First-principles data

Sc2N in R-3m, (11-20) surface, 8.0 Å film | HSE06 | WF: 3.18 eV
C40 TiSi₂(112̄0), 3.9 Å slab | PBEsol | WF: 3.87 eV [measured: TiSi2 (Fddd): work function 4 eV (approximate mid-value of reported values)]
Hf₂VC₃(001) in I4/mmm, 13.3 Å slab | r²SCAN | WF: 3.56 eV
Co₂Pt, thin (110)-oriented layer, slab thickness ca. 7 Å, Miller indices {100} referred to the underlying cubic lattice | r²SCAN | WF: 4.88 eV